{"compound": "Cr2Ni3Pt3", "space_group": "Pmmm", "method": "r²SCAN+SOC", "MAE/V [MJ/m³]": 4.55, "magnetocrystalline anisotropy (MCA) [meV per magnetic atom]": 0.74, "anisotropy field B_a [T]": 22, "magnetic hardness parameter κ": 4.66, "upper bound on (BH)_max [kJ/m³]": 52}